Simulation summary

CaLa<sub>2</sub>S<sub>4</sub> (No. 122) by DFT (r2SCAN) → density 4.49 g/cm3, decomposition energy (negative if stable) 14 meV atom⁻¹, cohesive energy per atom 5.60 eV atom⁻¹; vs experimental value: CaLa2S4 (phase not stated): density 4.53 g/cm³ (cubic)
BaCdGe (Pnma) by DFT (PBE) → heat of formation -0.49 eV atom⁻¹